First-principles data

Mg4HgS2Te3 [Cm] was studied in HSE, where its calculated direct gap E_g,dir equals 2.097 eV.